We ran GGA-PBEsol on rhombohedral Cu6SnWSe7S (space group R3m) and found that its ΔHf is -0.3 eV atom⁻¹.

We ran GGA-PBEsol on rhombohedral NbCo3Si4 (space group R3) and found that its ΔHf is -0.5 eV atom⁻¹.

When Sr2H2O2ClBr (space group P3m1) is calculated with r2SCAN+rVV10 (remark: doubtful: it includes the strain energy of another functional's geometry), the ΔHf is -2.4 eV atom⁻¹.

When triclinic In2SnS5 (space group P1) is calculated with GGA-PBEsol, the ΔHf is -0.4 eV atom⁻¹.

We ran AM05 on SrYGa (space group P4/nmm) and found that its ΔHf is -0.3 eV atom⁻¹.

We ran LAK on tetragonal Ba3BeN2S (space group P4/mmm) and found that its ΔHf is -1.1 eV atom⁻¹.

We ran PET-MAD-S 1.6 (machine-learned potential) on orthorhombic VMoP2 (space group Pmm2) ((1+1) SL) and found that its ΔHf is -0.8 eV atom⁻¹.

We ran r²SCAN on In4PBiSb2 (space group R3m) and found that its ΔHf is -0.2 eV atom⁻¹.

We ran GGA-PBEsol on rhombohedral FeNi2Ag (space group R-3m) and found that its ΔHf is 0.2 eV atom⁻¹.

We ran r2SCAN+rVV10 on trigonal TiNi2As2 (space group P-3m1) and found that its ΔHf is -0.6 eV atom⁻¹.

When tetragonal YCo2BGe (space group I4mm) is calculated with MACE-MPA-0 (machine-learned potential), the ΔHf is -0.5 eV atom⁻¹.

We ran optB88-vdW on tetragonal Rh2PdAl (space group I4/mmm) (remark: doubtful: it includes the strain energy of another functional's geometry) and found that its ΔHf is -0.4 eV atom⁻¹.

We ran GGA-PBEsol on tetragonal ordered In0.2Al0.8P (space group I-4) and found that its ΔHf is -0.5 eV atom⁻¹.

When NaK3S2 (space group P-4m2) is calculated with GGA-PBEsol, the ΔHf is -1.1 eV atom⁻¹.

When monoclinic RbKAgAs (space group P2_1/m) is calculated with PBEsol+D3, the ΔHf is -0.3 eV atom⁻¹.

When cubic KCdIrH6 (space group F-43m) is calculated with r²SCAN, the ΔHf is -0.2 eV atom⁻¹.